Calculated properties

Compound, Symmetry, Case, Theory, Surface energy γ [J/m²]
Ga3OCl5, P21/c, (100) surface, r2SCAN+rVV10, 0.14
rhombohedral S5 Sc7 Se3(01-12) surface, "R3m, #160", -, DFT (r2SCAN), 0.59